Computed values

r2SCAN and r2SCAN+rVV10 run on HgAgSI (Pmma, orthorhombic) finished: static k value = 12.1
r2SCAN + spin-orbit coupling run on MgSrBaAsP (Cmc21, orthorhombic) finished: intrinsic Seebeck coefficient at 600 K with DOS scattering = -797 μV K⁻¹, intrinsic Seebeck coefficient at 900 K with DOS scattering = -614 μV K⁻¹
r2SCAN + spin-orbit coupling run on CdO2H2 (Cm, monoclinic), holes finished: max. power factor/τ (T = 300 K) = 37 ×10¹⁰ W/(m K² s), max. power factor/τ (T = 600 K) = 53 ×10¹⁰ W/(m K² s), max. power factor/τ (T = 900 K) = 57 ×10¹⁰ W/(m K² s)
r2SCAN+U run on Sc2CrVO6 (R3), at 600 K finished: cubic-to-harmonic force ratio in percent at classical thermal displacements = 21, percent of heat-carrying phonon scattering due to four-phonon processes = 6, percentage of κ_lat carried by phonon coherences = 11
r2SCAN and r2SCAN+rVV10 run on TbCsSiS4 (P212121, orthorhombic) finished: largest ωLO among the polar modes = 588 cm⁻¹
DFT (r2SCAN) run on SrPtRuO6 (P312), at 300 K finished: phonon frequency below which 50% of the heat is carried = 62 cm⁻¹, phonon frequency below which 90% of the heat is carried = 153 cm⁻¹
r2SCAN + spin-orbit coupling run on NiZrGe half-Heusler (remark: The undoped crystal's own electrons and holes change the coefficient by 10 μV/K or more up to 10¹⁸ per cm³ at 600 K and up to 10¹⁹ at 900 K, and the second set's often at heavier doping and lower temperature too. Those values, of which some even have their sign reversed, hang on the gap, and on giving electrons and holes the same relaxation time. HSE06 gives these bands a gap of 0.82 eV) finished: intrinsic Seebeck coefficient at 600 K with DOS scattering = -301 μV K⁻¹, intrinsic Seebeck coefficient at 900 K with DOS scattering = -262 μV K⁻¹
hybrid DFT (HSE06) run on TiDyO3Cl (C2/m, monoclinic) finished: high-frequency dielectric constant = 4.03, index of refraction = 2.01, Δn = 0.099, optical reflectivity at photon energies below Eg = 0.112, electronic dipole polarizability = 10.7 Å³ per formula unit